First-principles data

r²SCAN gives a neutral zinc-site vacancy (VZn) in La$_2$NiZnSb$_4$ in P$\bar{4}$m2, no. 115 (32-atom cell) a density of states within about 0.4 eV of the Fermi level of 0.445 states/eV per atom.
r²SCAN predicts that a neutral C vacancy (next to 6 W) in TaW2C3 in P-6m2 (24-atom cell) has a mean outward shift of the defect site's first shell of neighbours of 0.026 Å and a largest shift of a host atom of 0.050 Å.
rSCAN gives LiZn$_3$ in P6$_3$/mmc, no. 194 (remark: doubtful) a density of states within about 0.4 eV of the Fermi level of 0.207 states/eV per atom.
PET-OMat-S (machine-learned potential) gives tin incorporated on the boron sublattice (SnB) (site 1 of 2) in BN in P$\bar{6}$m2, no. 187 (1 in 18) (remark: doubtful: it includes the strain energy of another functional's geometry) a substitution energy of 6.1 eV.
HSE06@PBE gives a 2D sheet of In$_2$SeS in P6$_3$mc, no. 186 (3 layers) a theoretical smallest direct gap of 1.583 eV.
HSE06@PBE predicts that the (010) surface of InGaAlP3 in Cm (3.9 Å film) has an ionization energy of 6.1 eV.
SevenNet-l3i5 (machine-learned potential) predicts that a 2D sheet of Pb$_3$GeSSe$_2$Te has an energy of mixing from Pb4SSe2Te and Ge4SSe2Te as such sheets of -9.967 meV/atom.
PET-OMat-S+D3(BJ) (machine-learned potential) gives a 2D sheet of NiBr$_2$ in R$\bar{3}$m, no. 166 (1 layer) a cleavage energy of 0.3 J/m2.
PBEsol+U gives the (1 1 0) facet of rutile (TiO$_2$) (9.7 Å film) an electron affinity of 5.5 eV. In experiments on TiO2 (rutile, P42/mnm), the electron affinity is 4 eV (single crystal, derived from Au barrier height, assuming effective mass 9 m0, Au Schottky barrier).
LDA predicts that the (1 0 0) facet of rutile CrO$_2$ in P4$_2$/mnm, no. 136 (8.8 Å film) has a net moment of 0.7 μB/atom.
PBEsol gives a 2D sheet of SnC an electron affinity of 3.5 eV.
LDA gives the (11$\bar{2}$0) facet of InAlN$_2$ in R3m, no. 160 (10.0 Å film) (remark: doubtful: it includes the strain energy of another functional's geometry) a surface energy of 1.7 J/m2.
r²SCAN predicts that the (0 1 0) facet of IrSbTe in Pca2$_1$, no. 29 (12.8 Å film) has an ionization energy of 5.1 eV.
PBEsol predicts that the (110) surface of Ru2FeSn in Fm-3m (8.7 Å film) has a mean distance to the nearest neighbour of 2.565 Å, a distance between the film's outermost nuclei of 7.078 Å and a shortest distance between two atoms of 2.525 Å.
PBE0@PBE gives a neutral oxygen-site vacancy (VO) (next to 1 Ge and 2 Sn) in SnGeO$_4$ in I$\bar{4}$m2, no. 119 (30-atom cell) a theoretical widest gap near the Fermi level of 2.834 eV and a theoretical gap between filled and empty levels of 2.834 eV.
PBE predicts that Nb$_3$Te$_4$ in P6$_3$/m, no. 176 has a density of states within about 0.4 eV of the Fermi level of 0.449 states/eV per atom.
HSE06@PBE predicts that a 2D sheet of Al$_2$TeSe (remark: doubtful) has an electron affinity of 3.4 eV.
r²SCAN predicts that MgZnO2 in P4/mmm has an energy of mixing from MgO and ZnO in the Fm-3m structure of -3.278 meV/atom.
PBEsol predicts that AuAg in R$\bar{3}$m, no. 166 (remark: doubtful: it includes the strain energy of another functional's geometry) has an energy of formation of 0.0 eV/atom. Experimentally, Ag0.5Au0.5 (alloy, Fm-3m) has a formation enthalpy of -0.95 kcal/mol (solid solution).
PBEsol gives WHfO$_4$ in Pmmm, no. 47 a volume of 12 Å³/atom.
PBEsol predicts that the (0 0 1) facet of HfTiO$_4$ in P2$_1$, no. 4 (5.0 Å film) has a surface energy of 2.5 J/m2.
PBEsol gives MnFe$_2$ in P$\bar{3}$m1, no. 164 a density of states within about 0.2 eV of the Fermi level of 1.285 states/eV per atom, a mean Fermi velocity of 2.778 10⁵ m/s, a spin polarisation near the Fermi level of 46.30 % and a largest spin moment on one atom of 1.969 μB.
r²SCAN predicts that Ga$_5$P$_2$As$_3$ in Imm2, no. 44 has a volume of 22 Å³/atom.
PBE+D3(BJ) predicts that a 2D sheet of Sb$_2$SeTe$_2$ in R3m, no. 160 (2 layers) has a mean distance to the nearest neighbour of 2.946 Å, a height between the outermost atoms of 17.04 Å and a mean spacing of the layers of 9.785 Å.